Calculated properties

Nb3Rh (Fm-3m, No. 225), neutral Nb_Rh, 32 atoms per supercell by HSE06 → density of states within about 0.4 eV of the Fermi level 0.485 states/eV per atom
CaLa2Pt2 (P4/mbm, No. 127), neutral V_Pt, 30 atoms per supercell by OFR2 → density of states within about 0.4 eV of the Fermi level 0.879 states/eV per atom
BaCu5P2Pd (P4/mmm, No. 123), neutral P_Pd, 36 atoms per supercell by AM05 → density of states within about 0.4 eV of the Fermi level 0.397 states/eV per atom
Ga7Ni5Sc (Imm2, No. 44), Si_Ga (next to 7 Ga, 6 Ni and 1 Sc), Si doping level: 14.3% by r²SCAN (remark: doubtful: the average over energy may be far from the value at the Fermi level itself, and can even change the other way) → density of states within about 0.4 eV of the Fermi level 0.433 states/eV per atom
SrPd2Ga3 (P6/mmm), Zr substituting for Sr, 16.7% Zr by HSE06 → density of states within about 0.4 eV of the Fermi level 0.380 states/eV per atom
alpha-Sn (Fd-3m, No. 227), Nb_Sn, Nb doping level: 3.12% by vdW-DF3-opt1 → density of states within about 0.4 eV of the Fermi level 0.276 states/eV per atom
AlMo2W3 (Cm, No. 8) by OFR2 → density of states within about 0.4 eV of the Fermi level 0.549 states/eV per atom, energy of mixing from Mo5Al and W5Al in the C2/m structure -13.49 meV/atom
MoS2Se2Ta (P3m1, No. 156), P_Se (site 1 of 4), 1/12 substitution by rVV10 → density of states within about 0.4 eV of the Fermi level 0.497 states/eV per atom